P63/mmc Ti2GaC(0001) on Pbcn BiVO4(010) was studied in r²SCAN+rVV10, where its minimum distance across the interface d_min equals 2.00 angstrom and its interface dipole barrier equals -0.117 eV.
fcc Rh(111)/cubic Sc2O3(100) was studied in r²SCAN+rVV10, where its minimum distance across the interface d_min equals 2.06 angstrom and its interface dipole barrier equals 0.644 eV.
Within r²SCAN+rVV10, fluorite-type DyH2(111)/cubic GaSb(110) is found to have a minimum distance across the interface d_min of 2.67 angstrom and an interface dipole barrier of -1.31 eV.
orthorhombic NiGe(001)/monoclinic ScTaO4(010) was studied in r²SCAN+rVV10, where its minimum distance across the interface d_min equals 1.97 angstrom and its interface dipole barrier equals 0.954 eV.
D03 Fe3Si(111)/rhombohedral Al2O3(0001) was studied in r²SCAN+rVV10, where its minimum distance across the interface d_min equals 2.11 angstrom and its interface dipole barrier equals 1.11 eV.
Within r²SCAN+rVV10, fcc Au(110)/tetragonal ZnGeAs2(110) is found to have a minimum distance across the interface d_min of 2.49 angstrom and an interface dipole barrier of 0.240 eV.
Within r²SCAN+rVV10, cubic HfRu(111)/monoclinic VS4(11-1) is found to have a minimum distance across the interface d_min of 2.31 angstrom and an interface dipole barrier of -1.46 eV.
bcc Nb(100)/tetragonal CuGaS2(103), lattice match 3 was studied in r²SCAN+rVV10, where its minimum distance across the interface d_min equals 2.43 angstrom and its interface dipole barrier equals -2.04 eV.
Within r²SCAN+rVV10, hexagonal Ti2InN(0001)/cubic BAs(110) is found to have a minimum distance across the interface d_min of 2.16 angstrom and an interface dipole barrier of 0.0547 eV.
TiSi2(010) [Fddd]/tetragonal Nd2O2Te(103), lattice match 2 was studied in r²SCAN+rVV10, where its minimum distance across the interface d_min equals 1.78 angstrom and its interface dipole barrier equals 1.25 eV.
Within r²SCAN+rVV10, Cmcm FeAl6(001) on Pnnm Bi2O2S(110) is found to have a minimum distance across the interface d_min of 1.76 angstrom and an interface dipole barrier of 0.843 eV.
Within r²SCAN+rVV10, fcc Pt(100)/hexagonal InN(10-10), lattice match 3 is found to have a minimum distance across the interface d_min of 2.06 angstrom and an interface dipole barrier of 1.08 eV.
Within r²SCAN+rVV10, cubic HoTl(100)/orthorhombic BaTiO3(100) is found to have a minimum distance across the interface d_min of 2.20 angstrom and an interface dipole barrier of -0.697 eV.
Within r²SCAN+rVV10, orthorhombic TiSi(001)/rhombohedral KDyS2(10-14) is found to have a minimum distance across the interface d_min of 2.44 angstrom and an interface dipole barrier of 0.860 eV.
cubic TiIr3(110)/monoclinic SrBi2O4(100) was studied in r²SCAN+rVV10, where its minimum distance across the interface d_min equals 1.99 angstrom and its interface dipole barrier equals 2.26 eV.
P-6m2 MoP(10-10) on P42/mnm CoF2(110) was studied in r²SCAN+rVV10, where its minimum distance across the interface d_min equals 1.89 angstrom and its interface dipole barrier equals -0.0934 eV.
hexagonal Mg(10-10)/trigonal BaSb2O6(10-11) was studied in r²SCAN+rVV10, where its minimum distance across the interface d_min equals 1.93 angstrom and its interface dipole barrier equals -0.119 eV.
Within r²SCAN+rVV10, bcc Nb(110)/monoclinic AlNbO4(001) is found to have a minimum distance across the interface d_min of 2.12 angstrom and an interface dipole barrier of 0.968 eV.
Within r²SCAN+rVV10, Fm-3m NdSe(100) on P4mm PbTiO3(210) is found to have a minimum distance across the interface d_min of 2.32 angstrom and an interface dipole barrier of -0.609 eV.
F-43m GaSb(100) on Ima2 Sr2In2O5(100) was studied in r²SCAN+rVV10, where its minimum distance across the interface d_min equals 1.81 angstrom and its interface dipole barrier equals 0.370 eV.
Within r²SCAN+rVV10, I4/mmm In(001) on Fm-3m BaS(100), fit 2 is found to have a minimum distance across the interface d_min of 2.83 angstrom and an interface dipole barrier of 1.74 eV.
cubic C(110)/monoclinic ScNbO4(110), lattice match 3 was studied in r²SCAN+rVV10, where its minimum distance across the interface d_min equals 1.46 angstrom.
bcc Nb(110)/orthorhombic SrZrO3(010), lattice match 2 was studied in r²SCAN+rVV10, where its minimum distance across the interface d_min equals 2.04 angstrom and its interface dipole barrier equals 1.92 eV.
Within r²SCAN+rVV10, tetragonal TiAl(110)/trigonal SrMg2Sb2(0001) is found to have a minimum distance across the interface d_min of 2.67 angstrom and an interface dipole barrier of 0.890 eV.